PBEsol predicts that Si: the Si(001) surface with 1 Ge, 4 O and 1 H added, and 1 Si removed, structure 9eb807 has an E_rel (start = 0) of -4.69 eV.